First-principles data

According to hybrid DFT (HSE06), N_O defect near the interface between amorphous HfO2 and the amorphous SiO2 beneath it (interface 1, depth 0.7 Å into a-HfO2, CN(Hf) = 1, CN(Si) = 1) (remark: one site in one model; this method missed its lab check) has an isotropic N-14 hyperfine coupling of the atom with the most spin (charge state 0) of 24.0 MHz.
At the hybrid DFT (HSE06) level, an Al vacancy in the near-interface region of Si3N4 on polar-face Al0.25Ga0.75N (5.8 Å from interface 1 toward the Al0.25Ga0.75N bulk, metal-polar (0001) Al0.25Ga0.75N/Si3N4 boundary, bonds to 4 N) (remark: one site in one model; this method missed its lab check) shows an isotropic N-14 hyperfine coupling of the atom with the most spin (charge state 0) of 11.4 MHz.
At the hybrid DFT (HSE06) level, interstitial hydrogen near the interface between amorphous Al2O3 and the underlying amorphous Si3N4 (distance to interface 2 = 2.4 Å, in a-Si3N4, CN(N) = 1 at q = +1, CN(Si) = 1 at q = -1) (remark: one site in one model; this method missed its lab check) shows an isotropic N-14 hyperfine coupling of the atom with the most spin (charge state 0) of 22.4 MHz.
According to hybrid DFT (HSE06), a Ga vacancy near the interface of SiO2 on the polar faces of GaN (5.9-Å depth in GaN relative to interface 1, (0001) (Ga-polar) GaN face adjoining SiO2, bonded to 4 N atoms) (remark: one site in one model; this method missed its lab check) has an isotropic N-14 hyperfine coupling of the atom with the most spin (charge state -2) of 37.9 MHz.
At the hybrid DFT (HSE06) level, N_O defect near the interface between amorphous Al2O3 and the amorphous InGaZn4O7 beneath it (layer: amorphous Al2O3, distance from interface 1: 0.3 Å, bonded atoms: 1 Al + 1 Ga + 2 Zn) (remark: one site in one model; this method missed its lab check) shows an isotropic N-14 hyperfine coupling of the atom with the most spin (charge state +2) of 33.0 MHz.
At the hybrid DFT (HSE06) level, missing O atom with N added, near the boundary of amorphous La2O3 on amorphous SiO2 (a-La2O3 side of interface 1, d = 1.8 Å) (remark: one site in one model; this method missed its lab check) shows an isotropic N-14 hyperfine coupling of the atom with the most spin (charge state 0) of 13.8 MHz.